Computed values

| crystal | space group | theory | remark | result |
|---|---|---|---|---|
| orthorhombic ordered Sr₂InZn₃Sn₁.₅Ge₂.₅ | Fmm2 | DFT (r2SCAN) | - | longest distance from Zn to its first shell of neighbours 2.852 Å |
| WIn8 | I4/mmm | DFT-PBEsol | - | formation energy 0.32 eV/atom |
| tetragonal AgIn₆Sn | P4/mmm | DFT-PBEsol | without LO-TO splitting | highest zone-center phonon frequency 121 cm-1 |
| BaCa2Zn2MgCd | R3m | DFT-PBEsol | - | volume 29.4 Å³/atom |
| cubic Nb₁₅Sn | Pm3̄m | MACE-MPA-0 (machine-learned potential) | - | shear modulus (Hill average) 24.74 GPa; Young's modulus (Hill average) 70.83 GPa; elastic constant C11 249.9 GPa; elastic constant C12 132.8 GPa; elastic constant C44 12.67 GPa; Poisson's ratio (Hill average) 0.431 |
| tetragonal La₂Rh₄PtBi₃ | P4̄m2 | hybrid DFT (HSE06) | - | density of states within about 0.2 eV of the Fermi level 0.393 states/eV per atom |
| SrReF6 | R-3m | hybrid DFT (HSE06) | doubtful: two programs disagree under PBEsol | mean electron effective mass 4.55 m_e |
| NaCd2InS4 | Pmm2 | SevenNet-l3i5 (machine-learned potential) | - | energy relative to the I-42m order 49.60 meV/atom |